First-principles data

Calculations on Ba3Hf3Sb5P (Cm) with r2SCAN yield a density of 7.085 g/cm³, a mean distance to the nearest neighbour of 2.961 Å, a lattice constant a of 7.461 Å, a lattice constant b of 12.90 Å, a lattice constant c of 8.119 Å and a β of the conventional cell of 107.8 °.
Calculations on Pd2AuCu (P4/mmm, #123) with r2SCAN yield a density of 13.28 g/cm³, a mean distance to the nearest neighbour of 2.738 Å, a lattice constant a of 3.872 Å, a lattice constant c of 3.949 Å and a mean distance from the Pd site to its 12 nearest neighbours of 2.756 Å.
Calculations on TaRuAgNi (Pmmm, #47) with r2SCAN yield a density of 12.94 g/cm³, a mean distance to the nearest neighbour of 2.621 Å, a lattice constant a of 3.541 Å, a lattice constant b of 3.865 Å, a lattice constant c of 4.207 Å and a mean distance from the Ag site to its 12 nearest neighbours of 2.742 Å.
With HSE06, we obtain for MgHg2ZnTe4 (R3m, #160) a density of 6.238 g/cm³, a mean distance to the nearest neighbour of 2.759 Å, a lattice constant a of 4.553 Å, a lattice constant c of 44.54 Å and a mean distance from the Te site to its 4 nearest neighbours of 2.788 Å.
With r2SCAN, we obtain for CoAg3C6As6 (P-31m, #162) a density of 3.929 g/cm³, a mean distance to the nearest neighbour of 1.855 Å, a lattice constant c of 8.149 Å and a mean distance from the As site to its first shell of neighbours of 1.699 Å.
With r2SCAN, we obtain for Cs2CaMgAs2 (P-4m2, #115) a density of 3.912 g/cm³, a mean distance to the nearest neighbour of 3.184 Å, a lattice constant a of 4.903 Å, a lattice constant c of 8.477 Å and a mean distance from the As site to its 4 nearest neighbours of 2.867 Å.
Calculations on L12 NbCo3 with r2SCAN yield a density of 9.586 g/cm³, a mean distance to the nearest neighbour of 2.547 Å, a lattice constant a of 3.602 Å and a mean distance from the Co site to its 12 nearest neighbours of 2.547 Å.
With r2SCAN, we obtain for Ti2CO (P4/mmm, #123) a density of 5.217 g/cm³, a mean distance to the nearest neighbour of 2.143 Å, a lattice constant a of 3.031 Å, a lattice constant c of 4.287 Å and a mean distance from the Ti site to its 6 nearest neighbours of 2.143 Å.
Calculations on Sr2GeO4 (Ama2, #40) with r2SCAN yield a density of 4.770 g/cm³, a mean distance to the nearest neighbour of 1.940 Å, a lattice constant a of 7.915 Å, a lattice constant b of 9.330 Å, a lattice constant c of 5.881 Å and a shortest distance from Sr to another atom of 2.355 Å.
With PBEsol, we obtain for Ni4BC (P4/mmm) a density of 7.896 g/cm³, a mean distance to the nearest neighbour of 2.057 Å, a lattice constant a of 3.370 Å, a lattice constant c of 4.770 Å and a mean distance from the Ni site to its 4 nearest neighbours of 2.064 Å.
Calculations on Pt3Al (Pm-3m) (-0.8% biaxial strain in the (110) plane) with r2SCAN yield a density of 17.43 g/cm³, a mean distance to the nearest neighbour of 2.728 Å, a shortest distance from Al to its first shell of neighbours of 2.728 Å, a longest distance from Al to its first shell of neighbours of 2.770 Å and a strain normal to the (110) plane of 0.733 %. Experimentally, unstrained Pt3Al (phase not stated) has a density of 17.453 g/cm³ (X-ray).
Calculations on Ru6Zn2Si3Ge (I4mm, #107) with r2SCAN yield a density of 9.585 g/cm³, a mean distance to the nearest neighbour of 2.506 Å, a lattice constant a of 4.154 Å, a lattice constant c of 17.95 Å, a mean distance from Si to its 8 nearest neighbours of 2.516 Å and a mean distance from Ge to its 8 nearest neighbours of 2.530 Å.
With r2SCAN, we obtain for Al6N2P3As (P3m1, #156) a density of 2.877 g/cm³, a mean distance to the nearest neighbour of 2.135 Å, a lattice constant a of 3.642 Å, a lattice constant c of 17.98 Å and a mean distance from the Al site to its first shell of neighbours of 2.218 Å.
With r2SCAN, we obtain for BaZrCu (P4/nmm, #129) a density of 5.846 g/cm³, a mean distance to the nearest neighbour of 2.894 Å, a lattice constant a of 4.747 Å and a mean distance from the Cu site to its 4 nearest neighbours of 2.688 Å.
With r2SCAN, we obtain for HfNbTa2Ge2 (Cmcm) a density of 12.14 g/cm³, a mean distance to the nearest neighbour of 2.717 Å, a lattice constant a of 5.415 Å, a lattice constant b of 14.51 Å, a lattice constant c of 5.418 Å and a mean distance from Hf to its 5 nearest neighbours of 2.757 Å.
Calculations on Ca2AlBiO6 (I4/m, #87) with HSE06 yield a density of 5.851 g/cm³, a mean distance to the nearest neighbour of 2.030 Å, a lattice constant a of 5.432 Å, a lattice constant c of 7.927 Å and a mean distance from the Ca site to its 8 nearest neighbours of 2.578 Å.